Within PBE, the (001) surface of InScO3 (indium scandium oxide) (space group C2/m, monoclinic) (6.6 Å thick layer) (remark: doubtful: it includes the strain energy of another functional's geometry) is found to have a surface energy of 0.6 J/m².
The (110) surface of AgTaS3 (silver tantalum sulfide) (space group Cmcm, orthorhombic) (13.2 Å thick layer) was studied in r²SCAN (remark: doubtful: it includes the strain energy of another functional's geometry), where its surface energy equals 0.9 J/m².
The (001) surface of NbH (space group I4/mmm) (7.9 Å film) was studied in LDA (remark: doubtful: it includes the strain energy of another functional's geometry), where its surface energy equals 2.9 J/m².
Within CHGNet 0.3.0 (machine-learned potential), rock-salt TaC(001) (space group Fm-3m, cubic) (11.1 Å thick layer) is found to have a surface energy of 0.6 J/m². Measurements on TaC (phase not stated) find a mean surface energy of 1.29 J/m² (1373 K).
Within PBE, L12 Pt3Mn(111) (space group Pm-3m, cubic) (6.8 Å thick layer) is found to have a surface energy of 1.7 J/m².
Within PBEsol, the (110) surface of tetrataenite (NiFe) (3.5 Å thick layer) is found to have a surface energy of 2.7 J/m².
Within PET-OMAD-S (machine-learned potential), Bi2O2Se(101) (space group I4/mmm, tetragonal) (11.1 Å thick layer) is found to have a surface energy of 0.5 J/m².
The (010) surface of WPtNi intermetallic (space group Imm2, orthorhombic) (3.8 Å thick layer) was studied in PBEsol, where its surface energy equals 3.2 J/m².